Calculated properties

Measurements on TiZrO4 (orthorhombic, Pbcn) at ambient pressure find a density of 5.15 g/cm³ (theoretical density from unit cell). Calculations on TiZrO4 (space group P-4m2) (external pressure of 6 GPa) with DFT-PBEsol yield a cell length a of 3.455 Å, a lattice constant c of 5.068 Å, a ρ_calc of 5.576 g/cm^3, a mean nearest-neighbour distance of 1.979 Å, a minimum distance from Zr to its nearest neighbors of 2.008 Å and a maximum distance from Zr to its first-shell neighbors of 2.008 Å. With DFT-PBEsol, we obtain for SnSi2O6 (space group C2) (biaxial ε_∥ = -1.2%, (100) plane) a cell length a of 9.287 Å, a b of 4.812 Å, a lattice constant c of 5.618 Å, a ρ_calc of 3.583 g/cm^3, a mean nearest-neighbour distance of 1.661 Å and a minimum distance from O to its nearest neighbors of 1.622 Å. Calculations on VTa3 (space group P2/m) (biaxial ε_∥ = +0.8%, (001) plane) with DFT-PBEsol yield a cell length a of 2.825 Å, a b of 4.556 Å, a lattice constant c of 5.282 Å, a ρ_calc of 14.74 g/cm^3, a mean nearest-neighbour distance of 2.747 Å and a minimum distance from Ta to its nearest neighbors of 2.734 Å. With DFT-PBEsol, we obtain for ZrHfCN (space group P2/m) (ordered P2/m structure with 67% unlike-atom pairs) a cell length a of 5.611 Å, a b of 3.243 Å, a lattice constant c of 10.76 Å, a ρ_calc of 10.19 g/cm^3 and a mean nearest-neighbour distance of 2.288 Å.